| crystal | case | method | remark | result |
|---|---|---|---|---|
| amorphous In-Zn-O with In:Zn = 1:5 | O atom (bonded to 4 Zn at 1.99 to 2.06 Å), sample 6, generated by quenching, no defect introduced | HSE06 on r2SCAN geometries | such values missed their lab check; a learned potential made the glass | quadrupole coupling C_Q of ¹⁷O -3.34 MHz |
| amorphous InGaZnO_x (In/Ga/Zn molar ratio 1/3/2) | Ga atom (with a share of the trapped electrons; neighbours O at 1.84, 1.85 and 1.90 Å; nearest metal Ga at 2.66 Å; 1.54 Å from the defect) at an O vacancy (charge 0; the missing O was bonded to 2 Ga and 1 Zn; nearest metals Ga at 1.5 Å, Ga at 1.6 Å, Zn at 1.9 Å, Ga at 3.5 Å and Zn at 3.5 Å) | r²SCAN | not checked against measurements; a learned potential made the glass; with the core hole its sign may differ | initial-state Ga 1s binding-energy shift (relative to its element's mean in the defect-free film) 0.40 eV; initial-state Ga 1s binding-energy shift (relative to the same atom without the defect) 0.46 eV |
| the reaction RuCl4* → RuCl3* + Cl* on Ru(0001) precovered with 7.9 NH per nm² | 1.02 nm² cell | harmonic transition-state theory on RPBE//rev-vdW-DF2 | no saddle, and the path may rise further; may be too fast, as any rise to the separated fragments isn't counted | log10 of the forward rate constant in s⁻¹ (200 °C) 10.9; log10 of the forward rate constant in s⁻¹ (300 °C) 11.3; log10 of the forward rate constant in s⁻¹ (400 °C) 11.6; log10 of the reaction probability per collision from the gas (300 °C, if the layer doesn't block it) 0.0 |
| interstitial Co in amorphous AlN | charge -1, Fermi level at the gap centre, ⟨lowest-energy site⟩ averaged over the simulation cells | r²SCAN | not checked against measurements; a learned potential made the glass | solution energy (against bulk Co) 2.55 eV; solution energy (against a free Co atom) -2.07 eV |